## 3C-SiC, Cu-on-Si substitution (Cu<sub>Si</sub>), 3C polytype, charge +1, spin 1, about C3v symmetry, nucleus: C with 3 Si at 1.87 to 1.89 Å and 1 Cu at 2.00 Å, 2.0 Å from the atom with the most spin, mean of 3 alike
HSE results
¹³C hyperfine A-tensor eigenvalue closest to zero: 6.51 MHz
intermediate-magnitude principal value of the ¹³C hyperfine tensor: 9.95 MHz
¹³C hyperfine tensor eigenvalue with the largest absolute value: 61.1 MHz
core spin-polarisation contribution to the ¹³C Fermi contact term: -21.7 MHz

## cubic diamond (C), B-Al pair (B<sub>C</sub>–Al<sub>C</sub>), charge -1, spin 1/2, about C3v symmetry, nucleus: C with 4 C at 1.53 to 1.55 Å, 2.57 Å from the atom with the most spin, mean of 6 alike
HSE results
¹³C hyperfine A-tensor eigenvalue closest to zero: 2.44 MHz
intermediate-magnitude principal value of the ¹³C hyperfine tensor: 3.05 MHz
¹³C hyperfine tensor eigenvalue with the largest absolute value: 5.78 MHz
core spin-polarisation contribution to the ¹³C Fermi contact term: -0.70 MHz